Calculations on Cu1 Ga1 Sn1 (No. 129) with r²SCAN+SOC yield an electronic density of states near the Fermi level (within about 0.2 eV) of 0.354 states/eV per atom.

Calculations on Cr1 Cu2 Ga1 O4 (No. 12) with PBEsol yield a Hill shear modulus of 58.85 GPa, an E_Hill of 158.2 GPa, a maximum local spin moment of 2.444 μB, a Poisson's ratio from the Hill-averaged bulk and shear moduli of 0.344, a speed of sound (longitudinal, polycrystalline) of 6.393 km/s and a transverse sound velocity vt of the polycrystalline aggregate of 3.118 km/s.

With PET-OMAD-S+D3(BJ) (machine-learned potential), we obtain for I2 Mg2 Se1 (No. 164) a ΔEf of -1.4 eV/atom.

Calculations on InBr2I (P63/mmc) with r2SCAN yield a mass density of 3.486 g/cm3, an average distance from each atom to its closest neighbor of 2.876 Å and a ⟨d⟩ from the In site to its 6 NNs of 3.315 Å.

Calculations on Mg2HfO4 (C2/m) (-2.25% biaxial strain in the (100) plane, other dimensions held) with r2SCAN yield a strain-induced change in total energy of 14.80 meV/atom and an average in-plane normal stress (+ tensile, − compressive) of -8.614 GPa.

Calculations on HfSTe (P63mc) with rVV10 yield a volume of 27 Å³/atom.

With vdW-DF3-opt1, we obtain for C1 Si1 (No. 187) (under uniaxial strain of +1% in the [11-20] direction, other dimensions fixed) a strain-induced change in total energy of 2.094 meV/atom and a uniaxial stress (+ tensile, − compressive) of 5.120 GPa.

With r²SCAN0, we obtain for Ga2 S1 Se1 Te2 Zn1 (No. 1) (under biaxial strain of +1.6% in the (100) plane, other dimensions fixed) a calculated minimum vertical band gap of 2.659 eV.

With HISS+SOC, we obtain for Au2 Mg1 Se4 Si1 (No. 121) a volume of 24 Å³/atom.

With HSE06, we obtain for Al3P2As (Pmn21) (on the lattice of Ga3P2As) a calculated minimum vertical band gap of 1.958 eV.

With PBEsol on HSE06 bands with spin–orbit coupling, we obtain for tetragonal PbTiO3 (No. 99) (-1.2% strain applied along the [100] axis) a p-type carrier mobility at room temperature (orientational average) of 59.15 cm² V⁻¹ s⁻¹, a 300 K mobility of holes in the loading direction of 76.53 cm² V⁻¹ s⁻¹ and an average hole mobility perpendicular to the stress at room temperature of 50.45 cm² V⁻¹ s⁻¹.

With HSE06, we obtain for Ag1 Al5 S8 (No. 216) a calculated E_gap of 2.4 eV.

Calculations on Ge2 Pb1 S2 Se1 (No. 36) (fixed PbSn2S2Se cell) with HSE06 yield an average distance from each atom to its closest neighbor of 2.516 Å and a ⟨d⟩ from the Ge site to its 6 NNs of 3.112 Å.

With LDA, we obtain for Bi3 S1 Sb1 Se1 Te4 (No. 8) (remark: doubtful: it includes the strain energy of another functional's geometry) a mixing energy relative to Sb4SSeTe4 and Bi4SSeTe4 in the Cm structure of 7.052 meV/atom.

With HSE06, we obtain for Ca2N2H (C2/c) a calculated E_gap of 0.0 eV.

Calculations on ordered Cs0.75K0.25HO (No. 1) with PBEsol yield a ΔEf of -1.4 eV/atom.